Crystal & Symmetry & Theory & c$_{11}$ [GPa] & c$_{12}$ [GPa] & c$_{13}$ [GPa] & c$_{33}$ [GPa] & c$_{44}$ [GPa] \\
\hline
rhombohedral intermetallic Hf$_3$In$_2$ & R$\bar{3}$m & PET-OMat-S (machine-learned potential) & 168.5 & 89.08 & 58.69 & 194.9 & 42.33 \\